DFT-r2SCAN predicts that MoPt2Au2 (P-3m1) (+2% uniaxial strain along [1-100], other dimensions held) (remark: without LO-TO splitting) has an ω$_{max}$(Γ) of 229 cm-1. DFT-HSE06 predicts that TaVSn (No. 74) (at the lattice parameters of TaVGa) has a computed band gap of 0.00 eV. DFT-r2SCAN predicts that Hg$_{4}$MgS$_{4}$Te (No. 44) has a ΔH$_{f}$ of -0.48 eV atom⁻¹. DFT (LDA) gives BeMg3STe3 (R3m) a cell volume per atom of 26.7 Å³/atom. DFT-PBEsol gives MnNi$_{2}$Al$_{3}$ (No. 123) a total magnetic moment per atom of 0.34 μ_B/atom. DFT-r2SCAN predicts that SrMgO$_{2}$ (No. 129) has a static dielectric constant κ of 18.7. DFT-r2SCAN predicts that SrYAgSe$_{3}$ (No. 63) has a conduction-band effective mass of 0.70 mₑ. AM05 predicts that RbLi2BiCl6 (R-3, rhombohedral) has a conduction-band effective mass of 1.10 mₑ.